Calculated properties

YSc<sub>2</sub>Mg<sub>2</sub> intermetallic (space group Cmcm, #63) was studied in PBEsol, where its rigidity modulus equals 18 GPa and its modulus of elasticity in tension equals 49 GPa. Within r2SCAN, the (21-30) face of zirconium nitride Zr<sub>3</sub>N (space group P6<sub>3</sub>/mmc, #194) (remark: perhaps lowered by a distortion) is found to have a surface formation energy of 1.89 J m-2. the strontium lead oxide SrPbO<sub>2</sub> (space group C2/c, #15) was studied in the study of doping limits (r2SCAN, against HSE06's band edges), where its p-type Fermi level limit above E<sub>v</sub> equals -0.01 eV and its n-type Fermi-level limit below E<sub>C</sub> equals 0.66 eV. The (100) surface of pyrite RuS2 (space group Pa-3) was studied in band alignment (HSE06, as a correction to r2SCAN+rVV10), where its CBM energy above the H⁺/H₂ level at pH 7 (HSE06) equals -0.06 eV, its E(O₂/H₂O) − E<sub>V</sub> (HSE06, pH 7) equals 0.71 eV and its minimum HSE06 band-edge margin of the lowest-energy surface for straddling the water redox potentials at neutral pH equals -0.06 eV. The (312) face of zirconium germanide Zr<sub>2</sub>Ge (space group I4/mcm, #140) was studied in LDA, where its surface formation energy equals 2.18 J m-2. The (010) face of hafnium niobium boride HfNbB<sub>3</sub> (space group Cmcm, #63) was studied in r2SCAN (remark: on (010), next to Nb), where its final-state energy for H<sub>2</sub>O dissociation onto adjacent sites (r2SCAN) equals -3.37 eV. Within r2SCAN+rVV10, wurtzite-derived orthorhombic ZnSnN<sub>2</sub> (space group Pna2<sub>1</sub>, #33) is found to have a formation enthalpy of -0.15 eV/atom. the tungsten nickel phosphide WNiP (space group P-62m, #189) was studied in OFR2, where its mass density equals 12.49 g/cm³ and its total DOS at the Fermi energy equals 0.81 per eV per atom. the cobalt tin telluride CoSn<sub>15</sub>Te<sub>16</sub> (space group P1, #1) was studied in r2SCAN+rVV10, where its maximum local magnetic moment equals 2.29 μB, its magnetisation μ<sub>0M</sub> equals 0.00 T, its magnitude of the spin polarisation of the Fermi-level density of states equals 52 % and its energy of the lowest non-ferromagnetic order relative to the ferromagnetic state equals -13 meV per magnetic atom. Within the study of adsorption in HSE06 (starting from r2SCAN's structures), the (10-10) surface of Y3Rh2Cd3 (space group P-62m) is found to have a HSE06 adsorption energy of CO of -1.538 eV. Within r2SCAN, W (space group Pm-3n) is found to have a rigidity modulus of 145 GPa and a modulus of elasticity in tension of 377 GPa. Experimentally, W (Im-3m) has a shear modulus of 160 GPa (298 K, annealed). Experimentally, W (bcc, Im-3m) has a Young's modulus of 410 GPa. HfZrS6 (space group Pm) was studied in the RPA on parting layers (on PBEsol's orbitals, with r2SCAN+D4's spacing and relaxation), where its exfoliation energy per unit area at the RPA level equals 17.5 meV Å⁻².